First-principles data

## NiSi [Pnma, No. 62], MnP type, b < a < c, under hydrostatic tension
RPBE results
remark: not well converged with the k-mesh, so an early peak may not be real
hydrostatic stress σh (tension positive) at 0.8% average linear strain: 3.49 GPa
hydrostatic stress σh (tension positive) at 2% average linear strain: 8.06 GPa
hydrostatic stress σh (tension positive) at 4% average linear strain: 13.9 GPa
hydrostatic stress σh (tension positive) at 6% average linear strain: 17.9 GPa